{"compound": "AsBi₂S₂", "space_group": "C2/m", "method": "DFT (PBEsol)", "onset of strong absorption (10 per μm) [eV]": 1.017, "reflectance at 589 nm [%]": 49.93, "refractive index at 589 nm": 5.233, "extinction coefficient at 589 nm": 1.718, "refractive index at 193 nm": 0.850, "extinction coefficient at 193 nm": 2.043}
{"compound": "Hf₂Mn intermetallic", "space_group": "C2/m", "system": "on the lattice of Hf2Mo", "method": "HSE06 hybrid DFT", "net magnetic moment [μB per atom]": 1.11}
{"compound": "AgSbSe", "space_group": "Pnma", "system": "-1.6% uniaxial strain along [001]", "method": "SG4", "energy relative to the unstrained cell [meV/atom]": 0.514, "uniaxial stress, positive in tension [GPa]": -0.354}
{"compound": "AlB₃N₃P", "space_group": "Amm2", "method": "SevenNet-0 (machine-learned potential)", "lowest optical phonon at the zone centre (negative if imaginary) [cm⁻¹]": 34.10}